DFT results

r2SCAN gives CaPt₂Si in Pnma, no. 62 an absorptive part of the interband relative permittivity at 0.5 eV of 39, an absorptive part of the interband relative permittivity at 0.75 eV of 35, an absorptive part of the interband relative permittivity at 1 eV of 26, an absorptive part of the interband relative permittivity at 1.25 eV of 20, an absorptive part of the interband relative permittivity at 1.5 eV of 20 and an absorptive part of the interband relative permittivity at 2 eV of 15.
r2SCAN+rVV10 gives Ca₂LaCu₂Ge₂ in R3̄m, no. 166 a reflectivity (450 nm) of 41 %, a reflectivity (550 nm) of 43 %, a reflectivity (633 nm) of 42 % and a reflectivity (650 nm) of 44 %.
r2SCAN predicts that NbCo₅Ga₄ in P4/mmm, no. 123 has a DOS(E_F) of 0.32 per eV per atom.
r2SCAN+rVV10 gives BaEuH₂I₂ in P4mm, no. 99 a barium 5p occupation number per atom of 6.0, a band center ε_5p − E_VBM of occupied Ba states of -14.04 eV, a europium 5d occupation number per atom of 1.4, a europium 4f occupation number per atom of 7.0, a band center ε_4f − E_VBM of occupied Eu states of -0.06 eV and a hydrogen 1s occupation number per atom of 1.4.